Calculated properties

## C7H14O6 (C2, monoclinic)
r2SCAN+rVV10 results
shear modulus: 8.8 GPa
Young modulus: 22.8 GPa
transverse contraction ratio: 0.29
density: 1.58 g/cm³
bulk modulus B: 16.0 GPa
elastic anisotropy (universal index): 1.6

## Mn2CoIr (I-4m2, tetragonal)
r2SCAN results
shear modulus: 91.9 GPa
Young modulus: 231 GPa
transverse contraction ratio: 0.26
density: 11.5 g/cm³
bulk modulus B: 157 GPa
elastic anisotropy (universal index): 1.5